formula, space group, system, functional, remark, EA [eV], lab value
WMo₂Se₃Te₃, -, "neutral Se antisite on the Te site (SeTe) (next to 2 Mo and 1 W) in a sheet, 27-atom simulation cell", r2SCAN meta-GGA, doubtful, 3.80, -
CoBr2, P-3m1, "sheet, 1 layer", mTASK, -, 4.17, -
monoclinic In₂S₃, "Cm, #8", "2D sheet, 2-layer slab", mTASK, doubtful, 4.41, -
tetragonal In₂GeS (110) surface, "I4̄2d, #122", 6.3-Å-thick slab, WC, -, 4.19, -
rhombohedral NbPo₂H, "R3m, #160", "2D sheet, 2-layer slab", rVV10, -, 3.78, -
monoclinic ScAgF₄ (010) surface, "P2₁/c, #14", 5.2-Å-thick slab, DFT-LDA, -, 3.71, -
trigonal Li₂Nb₂Se₃S (112̄0) surface, "P3m1, #156", 6.9-Å-thick slab, r2SCAN meta-GGA, -, 4.12, -
rhombohedral Ca₂MnI₆, "R3̄, #148", "2D sheet, 2-layer slab", rVV10, -, 4.21, -
tetragonal CaYSe₂F (100) surface, "P4/nmm, #129", 5.9-Å-thick slab, BEEF-vdW, doubtful: the cell's symmetry or starting geometry may have kept it from a lower structure, 4.84, -
triclinic LiC₂HO₂ (010) surface, "P1̄, #2", 14.1-Å-thick slab, HSE06 hybrid DFT, -, 2.80, -
trigonal CsScGeBr₆ (112̄0) surface, "P312, #149", 3.5-Å-thick slab, r2SCAN meta-GGA, -, 3.55, -
monoclinic Sr₂Ta₂O₇ (110) surface, "C2/m, #12", 16.7-Å-thick slab, vdW-DF3-opt1, -, 2.27, -
monoclinic CuIrS₂ (100) surface, "C2/m, #12", 5.8-Å-thick slab, HSE06 hybrid DFT, "doubtful: the cells may differ in a second way, such as a distortion that only some of them made, so their differences needn't come from the stated change", 3.08, -
KZnP, P63/mmc, "(11-20) surface, 10.1 Å film", r2SCAN+rVV10, -, 2.45, -
YFeF6, C2/m, "sheet, 2 layers", r2SCAN+rVV10, -, 6.38, -
tetragonal Fr₂HgF₂Cl₂ (100) surface, "I4/mmm, #139", 7.4-Å-thick slab, r2SCAN meta-GGA, -, 3.05, -
Ba₂TiSe₄, -, "(100) slab, thickness t ≈ 7 Å (ordered-cell indices)", GGA-PBEsol, doubtful: the smearing may have much effect on the result, 4.16, -
monoclinic YAgS₂ (100) surface, "C2, #5", 6.6-Å-thick slab, r2SCAN meta-GGA, -, 3.37, -
orthorhombic Cd₂HgTe₃ (100) surface, "Pmn2₁, #31", 9.2-Å-thick slab, r2SCAN meta-GGA, -, 3.95, -
MgPSe₃, -, 2D sheet, r2SCAN meta-GGA, -, 3.78, -
hexagonal EuAuAs (112̄0) surface, "P6₃/mmc, #194", 8.8-Å-thick slab, HSE06 hybrid DFT, doubtful, 3.45, -
rutile TiO₂ (001) surface, -, 4.4-Å-thick slab, GGA-PBEsol, -, 4.02, "TiO2 (rutile, P42/mnm): electron affinity = 3.9 eV (approximate)"
tetragonal K₂SCl₄Br₂ (101) surface, "I4/m, #87", 22.7-Å-thick slab, HSE06 hybrid DFT, -, 3.98, -
HgZn3SSe3, Cm, "(010) surface, 8.0 Å film", r2SCAN meta-GGA, -, 4.08, -